crystal	space group	functional	bulk modulus [GPa]
C₁₄H₂₆Cu₂N₄O₁₀	P-1	r2SCAN+rVV10	23